Simulation summary

r²SCAN run on Hf3Ti3Ge2Si [P-62m], (10-10) surface, 12.1 Å film finished: E_vac − E_F = 3.8 eV
AM05 run on Co1 Nb1 Si1 [Pnma] finished: density of states within about 0.4 eV of the Fermi energy = 0.543 states/eV per atom
PBEsol run on Ca1 Co1 Ge2 Ni1 [I-4m2], neutral Co vacancy, 25-site supercell, all Δμ = 0 relative to the elemental phases finished: E_f = 0.6 eV
PBEsol run on Pt9CuZn2 [P4/mmm] finished: density of states within about 0.4 eV of the Fermi energy = 0.760 states/eV per atom
PBEsol run on Ag1 Ba2 Sb4 Zn3 [P-4m2], Sn-for-Sb substitution (site 1 of 3), doped with 12.5% tin (remark: doubtful) finished: density of states within about 0.4 eV of the Fermi energy = 0.264 states/eV per atom
r²SCAN run on Pd3 Sn1 [I4/mmm], neutral interstitial H atom, calculated in a cell of 32 atoms finished: density of states within about 0.4 eV of the Fermi energy = 0.354 states/eV per atom
HSE06 run on dititanium carbide [I41/amd] finished: density of states within about 0.4 eV of the Fermi energy = 0.343 states/eV per atom
r2SCAN+SOC run on Al1 As1 Ge1 Sr2 [P-1], Sn-for-Ge substitution, sublattice concentration 1/6 (remark: doubtful: it includes the strain energy of another functional's geometry) finished: energy of substitution = -0.1 eV
PBEsol run on Ge2 N4 Si1 [P21/m], (0 1 0) surface, 7.6 Å thick film finished: surface energy σ = 2.4 J m-2
r2SCAN+rVV10 run on Cd1 Mg6 O8 Zn1 [C2/m] (remark: doubtful: it includes the strain energy of another functional's geometry) finished: heat of formation = -2.6 eV atom⁻¹
HSE06 run on Al1 Sn5 Zr10 [C2/m], near configuration finished: density of states within about 0.4 eV of the Fermi energy = 0.435 states/eV per atom
optB88-vdW run on SrHN [Cmcm], Se substituting for N, 1 in 16 finished: calculated largest energy gap near the Fermi level = 1.185 eV, calculated highest occupied to lowest unoccupied eigenvalue gap = 0.000 eV
AM05 run on Li7 O6 Ta1 [R3] finished: calculated largest energy gap near the Fermi level = 4.465 eV, calculated highest occupied to lowest unoccupied eigenvalue gap = 4.465 eV
HSE06 run on Sr2Zn3O5 [Immm], neutral O vacancy (site 3 of 3), 50-atom cell finished: calculated largest energy gap near the Fermi level = 1.430 eV, calculated highest occupied to lowest unoccupied eigenvalue gap = 1.430 eV
TASK run on Ba3 Ga2 Pd2 [Immm] finished: calculated band gap = 0.0 eV
r²SCAN run on Rb2 Sb1 Sc1 Te4 [P2/m] finished: V/N = 36 Å³ per atom
PET-OMat-S (machine-learned potential) run on Co1 Ga1 Hf1 Rh1 [F-43m] finished: V/N = 15 Å³ per atom
LDA run on Al1 Ni2 Ti1 [P63/mmc], neutral Ti on the Ni site, calculated in a cell of 32 atoms finished: density of states within about 0.4 eV of the Fermi energy = 0.735 states/eV per atom
OFR2 run on Ta2VO6 [P42/mnm] (remark: not the ground state) finished: maximum spin magnetic moment on a single atom = 2.356 μB
PBE0 run on Al1 As2 Ga2 Sb1 [Pm], neutral As vacancy (site 4 of 4), calculated in a cell of 24 atoms (remark: doubtful) finished: total spin magnetic moment of the cell = 0.000 μB, maximum spin magnetic moment on a single atom = 0.000 μB
PBEsol run on Ca2 Cl3 Cs2 F1 H2 [Fmmm] finished: hole effective mass (harmonic mean over directions) = 1.007 m₀, Voigt–Reuss–Hill shear modulus = 17.93 GPa, E_Hill = 44.77 GPa, max. Γ phonon freq. (computed cell) = 1086 1/cm, Voigt-Reuss-Hill Poisson ratio ν_VRH = 0.248, aggregate compressional wave velocity V_P = 4.096 km/s
r2SCAN+rVV10 run on Co1 Mg1 O6 Y2 [R-3], (11-20) surface, 8.1 Å thick film finished: maximum spin magnetic moment on a single atom = 2.128 μB
AM05 run on SrCu2SnSb2 [P-3m1], Ge substituting for Sb, 1 in 8 finished: density of states within about 0.4 eV of the Fermi energy = 0.255 states/eV per atom
r²SCAN run on Au1 La1 Si1 Zn2 [Imm2], (1 0 0) surface, 12.7 Å thick film finished: surface energy σ = 1.3 J m-2
PBEsol run on Mo4 Ta1 W2 [I4mm], neutral W on the Ta site, calculated in a cell of 35 atoms finished: density of states within about 0.4 eV of the Fermi energy = 0.495 states/eV per atom
SevenNet-l3i5 (machine-learned potential) run on CaGe2O5 [Pbam], Si substituting for O (site 3 of 4), 1 in 20 finished: energy of substitution = 3.7 eV
r²SCAN run on ordered Zr0.5Ti0.5O2 [I41md], (1 1 0) surface, 4.7 Å thick film finished: CBM depth below vacuum = 3.8 eV
r²SCAN run on ZrAuGa [P3m1], neutral Ga vacancy, 54-atom cell finished: density of states within about 0.4 eV of the Fermi energy = 0.348 states/eV per atom
SG4 run on As5 P2 Sb1 Zn4 [Cm] (remark: doubtful: it includes the strain energy of another functional's geometry) finished: heat of formation = 0.0 eV atom⁻¹
EAM (force field) run on Co3 Ni2 Pd1 [P4/mmm] finished: compression modulus = 175 GPa
BEEF-vdW run on Al2 Ga3 Sr3 [P21/m] finished: density of states within about 0.4 eV of the Fermi energy = 0.384 states/eV per atom
MS0 run on Al5 Nb1 Pt2 [Fmmm] finished: V/N = 15 Å³ per atom